Simulation summary

When Nb5RuGe2 (P-4m2) is calculated with DFT (PBEsol), the DOS near E_F (about ±0.2 eV) is 0.458 states/eV per atom, the Hill shear modulus is 104.8 GPa, the VRH Young's modulus is 268.8 GPa, the elastic stiffness constant C11 is 357.1 GPa, the elastic stiffness constant C12 is 122.5 GPa and the elastic stiffness constant C13 is 122.0 GPa.
We ran DFT-LDA on TiTa2Mo (Immm) and found that its DOS near E_F (about ±0.2 eV) is 1.159 states/eV per atom and its average Fermi velocity is 3.904 10⁵ m/s.
We ran r2SCAN meta-GGA on Ag1 Au4 Sc5 (P4/mmm) and found that its volume is 19.6 Å3/atom.
When Co4 Sc3 Zn1 (R-3m) is calculated with PET-OMat-S (machine-learned potential) (remark: without LO-TO splitting), the highest phonon wavenumber at q = 0 (without LO–TO splitting) is 269 cm⁻¹.